Simulation summary

Crystal	Symmetry	Case	Method	Result
tetragonal Fe-Ni-Ir-Al compound Fe6NiIrAl8	I4/mmm	-	DFT (PBEsol)	crystallographic density D_x 7.065 g/cc; avg. NN distance r_NN 2.459 Å; lattice parameter a 5.747 Å; unit cell dimension c 11.41 Å; average Ni-site bond length (14 nearest neighbors) 2.647 Å
tetragonal Ba2GaO3Br	P4/nmm	-	r2SCAN meta-GGA	crystallographic density D_x 5.935 g/cc; avg. NN distance r_NN 2.355 Å; lattice parameter a 4.034 Å; unit cell dimension c 16.24 Å; average Ga-site bond length (5 nearest neighbors) 2.014 Å
monoclinic ordered SnS0.5Se1.5	Cm	Cm atomic arrangement with 46% mixed pairs	r2SCAN+D3(BJ)	crystallographic density D_x 4.366 g/cc; avg. NN distance r_NN 2.488 Å; lattice parameter a 11.17 Å; unit-cell edge length b 6.598 Å; unit cell dimension c 11.17 Å; ∠(a, c) of the conventional cell 110.7 deg
cubic Ta-Pt compound TaPt2	Fd-3m	-	r2SCAN meta-GGA	crystallographic density D_x 19.25 g/cc; avg. NN distance r_NN 2.741 Å; lattice parameter a 7.331 Å; average Pt-site bond length (6 nearest neighbors) 2.592 Å
SnGeO4	I-4	-	HSE06 hybrid DFT	crystallographic density D_x 3.607 g/cc; avg. NN distance r_NN 1.772 Å; lattice parameter a 5.448 Å; average Sn-site bond length (4 nearest neighbors) 1.933 Å
Rb3N	Pm-3m	-	DFT (PBEsol)	crystallographic density D_x 2.280 g/cc; avg. NN distance r_NN 2.909 Å; lattice parameter a 5.818 Å; average Rb-site bond length (2 nearest neighbors) 2.909 Å
orthorhombic WV2C (tungsten vanadium carbide)	Cmcm	-	r2SCAN meta-GGA	crystallographic density D_x 10.93 g/cc; avg. NN distance r_NN 2.209 Å; lattice parameter a 3.025 Å; unit-cell edge length b 8.668 Å; unit cell dimension c 6.899 Å; average W-site bond length (15 nearest neighbors) 2.720 Å
Ti5Ge3Se	P63/mcm	-	r2SCAN meta-GGA	crystallographic density D_x 6.178 g/cc; avg. NN distance r_NN 2.585 Å; lattice parameter a 7.751 Å; unit cell dimension c 5.540 Å; average Se-site bond length (6 nearest neighbors) 2.517 Å